Simulation summary

Compound & Space group & System & Method & Remark & Result \\
\hline
ordered Ge₁.₅Si₁.₅N₄ & R3, no. 146 & -1.6% equibiaxial strain in (0001) & DFT (LDA) & - & effective mass of electrons 0.43 mₑ \\
Ni₂InSb & Immm, no. 71 & pressurized to 2 GPa & DFT-PBE & - & D(E) averaged from about 0.2 eV below to about 0.2 eV above EF 0.550 states/eV per atom; average Fermi velocity 4.710 10⁵ m/s \\
delta-molybdenum mononitride & P6₃mc, no. 186 & +2% equibiaxial strain in (0001) & DFT-PBE & - & D(E) averaged from about 0.4 eV below to about 0.4 eV above EF 0.384 states/eV per atom \\
ordered Ge₂.₅Si₀.₅C & R3m, no. 160 & +2% equibiaxial strain in (0001) & AM05 & - & average volume per atom 17.6 Å^3/atom \\
AgAl & R3̄m, no. 166 & uniaxial strain ε = +1.6% along [0001] & EAM (force field) & doubtful: it relaxed to a cell whose proportions differ from the given one's by over 8% & E_strained − E_unstrained 1.230 meV per atom; longitudinal stress in uniaxial tension (+) or compression (−) 1.426 GPa \\
hafnium germanate & Cmmm, no. 65 & - & vdW-DF-cx & - & calculated lowest direct band-gap energy E_dir 1.519 eV \\
SnSi₆C₇ & I4̄m2, no. 119 & -1% equibiaxial strain in (001) & DFT-PBE & - & out-of-plane strain normal to (001) 0.692 % \\
CuInPCl & P2/m, no. 10 & pressurized to 3 GPa & DFT-PBEsol & - & average volume per atom 18.3 Å^3/atom \\
GeSiO4 & C2221 & -1% uniaxial strain along [001] & PET-OMAD-S (machine-learned potential) & - & average volume per atom 14.5 Å^3/atom \\
ordered Mg₀.₆Cd₀.₄O & I4/mmm, no. 139 & - & SevenNet-l3i5 (machine-learned potential) & - & heat of formation -1.91 eV per atom \\
Pb3Sn2ZnS6 & P4mm & - & PET-MAD-S 1.6 (machine-learned potential) & without LO-TO splitting & maximum zone-center phonon frequency (no LO-TO splitting) 338 cm^-1 \\
Ba₂CuWO₆ & P4/mmm, no. 123 & P4/mmm site ordering, fraction of unlike pairs = 33% & DFT-PBEsol & - & density 7.427 g/cm3; mean nearest-neighbor separation 2.084 angstrom \\
Bi₂FeAlO₆ & R3, no. 146 & uniaxial strain ε = +2.4% along [11̄00] & SevenNet-0 (machine-learned potential) & not the ground state & E_strained − E_unstrained 2.583 meV per atom; longitudinal stress in uniaxial tension (+) or compression (−) 2.903 GPa \\
L10 MnGa & P4/mmm & at 9 GPa & DFT (LDA) & - & net magnetization 1.18 Bohr magnetons per atom \\
beta-PbO2 & P42/mnm & -2% uniaxial strain along [001] & PW91 & - & lowest zone-center optical phonon frequency (negative if imaginary) -97.10 cm^-1 \\
Bi₅SbSeTe₈ & - & 2D slab, +1% in-plane biaxial strain & DFT-PBEsol & - & effective mass of electrons 0.09 mₑ \\